DFT results

With DFT (r2SCAN), we obtain for Sn4Se3S5 in R3m a net magnetic moment of 0.00 μB per atom. With r²SCAN+rVV10, we obtain for Sr2CuSi in R3m, rhombohedral a net magnetic moment of 0.00 μB per atom. With DFT (r2SCAN), we obtain for K3BiSe4 in Pnma, orthorhombic a net magnetic moment of 0.00 μB per atom. With DFT (r2SCAN), we obtain for V3W2Pb2 in I4/mmm, tetragonal a net magnetic moment of 0.00 μB per atom.